Compound; Space group; Case; Theory; Remark; Result
layer of adsorbed CO on silicon-terminated NbSi2 (10-12); -; supercell area of 1.53 nm²; r2SCAN+rVV10//rev-vdW-DF2; not checked against measurements; "mean energy of adsorption per adsorbed species at 9.8 nm⁻² (more negative = stronger binding, zero = unbound) -1.01 eV; mean energy of adsorption per adsorbed species at 11.7 nm⁻² (more negative = stronger binding, zero = unbound) -0.86 eV"
aqueous cleavage of the Si-O bond of SiF3-OPO(OH)2 (a cluster model of phosphosilicate glass) by water (helped by H3PO4); -; with 3 extra explicit water molecules and 1 M etchant, via an associative route; PBE0-D3(BJ)/SMD//B3LYP-D4; this method missed its lab check; "ΔG‡(25 °C, largest rise from reactants or any earlier minimum) 21.7 kJ/mol; log10(k_Eyring/s⁻¹) per bond at 25 °C with 1 mol/L etchant 9.0"
beta-trisilicon tetranitride; P6_3/m; N_{i}, charge 0, C1 but nearly Cs symmetry, atom: the defect's N, with 1 N and 2 Si as neighbours; r²SCAN; -; "maximum eigenvalue of the atom's 3×3 on-site Hessian block (all other atoms frozen) 74.6 eV/Å²; middle eigenvalue of the on-site force-constant matrix with all other atoms held fixed 25.2 eV/Å²; on-site force constant along the softest direction (all other atoms fixed) 5.77 eV/Å²"
gas-phase dissociative ionization e⁻ + InMe2(StBu) → InMe(StBu) + CH3⁺ + 2 e⁻; -; -; r2SCAN-D4//ωB97X-D3(BJ); not checked against measurements; 0 K thermochemical limit for the reaction 12.51 eV
O atom in an interstitial site at the Σ5 (310) symmetric tilt grain boundary with tilt axis [001] in fluorite CoSi2; -; 0.89 nm² per solute atom; RPBE; "not checked against measurements; the host has moments that may be an artifact; the fracture surfaces are metastable"; ΔW_sep per solute atom (Rice-Wang), as-cleaved solute site, negative for embrittlement -0.73 eV
IrCl3⁻ formation through loss of neutral NH2 in DEA to gaseous IrCl3(NH2); -; -; PBE0-D3(BJ)//ωB97X-D3(BJ); "not checked against measurements; a ground state's spin is unsure"; 0 K thermochemical limit for the reaction -0.68 eV
P42/nmc Hf0.5Zr0.5O2 containing 6.25 cation% Ga, 6.25 cation% Sc and compensating vacancies on 3.12% of O sites; -; cell and ions relaxed to zero stress, single Hf14Zr14Ga2Sc2O62 SQS cell; DFT-LDA; not checked against measurements; mean high-frequency relative permittivity 5.28
the reaction chd* → cyclo[CH2CHCHCHCHCH]* + H* on Ru(0001) precovered with 9.8 O per nm²; -; 1.02 nm² cell, chd: 1,3-cyclohexadiene; harmonic transition-state theory on rev-vdW-DF2; "this method missed its lab check on clean surfaces' barriers; an adsorbed state may be short-lived"; log₁₀(k_−1/s⁻¹), reverse step, per site with θ = 1 for each reacting adsorbate, T = 300 °C 8.0